{"compound": "an SnS-type monolayer of PbTe", "system": "in a form with no polar shift, on its own relaxed lattice", "method": "DFT-PBEsol", "remark": "not checked against measurements; it has no polar well", "relative energy (polar phase set to zero) [meV per 4-atom cell]": 0.00}
{"compound": "monolayer PbSe (SnS type)", "system": "undistorted form, lattice and atoms fully relaxed", "method": "DFT (LDA)", "remark": "not checked against measurements; it has no polar well", "relative energy (polar phase set to zero) [meV per 4-atom cell]": 0.00}
{"compound": "2D PbGeTe2 (SnS prototype), top Ge+Te, bottom Pb+Te", "system": "polar displacement along the cell diagonal, own relaxed lattice", "method": "DFT-r2SCAN", "remark": "not checked against measurements", "relative energy (polar phase set to zero) [meV per 4-atom cell]": 31.19}
{"compound": "SnGeSeTe monolayer of the SnS structure type whose top side carries Ge and Se and whose bottom side carries Sn and Te", "system": "lowest form kept from a search in a 2×2 cell, on the polar form's lattice, space group Cmm2", "method": "r2SCAN+rVV10", "remark": "not checked against measurements; the gap closes away from the polar form, so it's sensitive to the k-mesh; only roughly relaxed, and may have returned to the polar or another known form", "relative energy (polar phase set to zero) [meV per 4-atom cell]": 48.00}
{"compound": "monolayer SiSe (SnS type)", "system": "in a form that is relaxed from a start with the two planes slid opposite ways, and the metals close together between the chalcogens, on the polar form's lattice", "method": "DFT (LDA)", "remark": "not checked against measurements; the gap closes away from the polar form, so it's sensitive to the k-mesh; the gap closes, so it's sensitive to the k-mesh", "relative energy (polar phase set to zero) [meV per 4-atom cell]": -675.86}
{"compound": "monolayer SnSe (SnS type)", "system": "at +1% biaxial strain, in a form that is relaxed from a start with the two planes slid opposite ways, and the metals close together between the chalcogens, on the polar form's lattice", "method": "DFT-r2SCAN", "remark": "not checked against measurements", "relative energy (polar phase set to zero) [meV per 4-atom cell]": 165.35}
{"compound": "monolayer GeSe (SnS type)", "system": "at +4% strain along the armchair axis with the other axis held, in a form that is relaxed from a start with the two planes slid opposite ways, and the metals close together between the chalcogens, on the polar form's lattice", "method": "r2SCAN+rVV10", "remark": "not checked against measurements", "relative energy (polar phase set to zero) [meV per 4-atom cell]": -34.37}
{"compound": "2D PbGeS2 (SnS prototype), top Ge+S, bottom Pb+S", "system": "high-symmetry nonpolar form, at the FE lattice parameters", "method": "r2SCAN+rVV10", "remark": "not checked against measurements", "relative energy (polar phase set to zero) [meV per 4-atom cell]": 281.95}
{"compound": "PbGeSSe monolayer of the SnS structure type whose top side carries Ge and Se and whose bottom side carries Pb and S", "system": "with the polar displacement turned along the zigzag axis, on the polar form's lattice", "method": "DFT-PBEsol", "remark": "not checked against measurements", "relative energy (polar phase set to zero) [meV per 4-atom cell]": 17.19}
{"compound": "an SnS-type monolayer of SnGeSe2 (Ge and Se above, Sn and Se below)", "system": "in a form with the polar displacement turned along the zigzag axis, on the polar form's lattice", "method": "DFT-r2SCAN", "remark": "not checked against measurements", "relative energy (polar phase set to zero) [meV per 4-atom cell]": 440.73}
{"compound": "an SnS-type monolayer of SiS", "system": "in a form with no polar shift, on the polar form's lattice", "method": "DFT (LDA)", "remark": "not checked against measurements; the gap closes away from the polar form, so it's sensitive to the k-mesh; the gap closes, so it's sensitive to the k-mesh", "relative energy (polar phase set to zero) [meV per 4-atom cell]": 855.65}
{"compound": "SnSiSeTe monolayer of the SnS structure type whose top side carries Si and Se and whose bottom side carries Sn and Te", "system": "high-symmetry nonpolar form, at the FE lattice parameters", "method": "DFT-r2SCAN", "remark": "not checked against measurements; the gap closes away from the polar form, so it's sensitive to the k-mesh", "relative energy (polar phase set to zero) [meV per 4-atom cell]": 1052.34}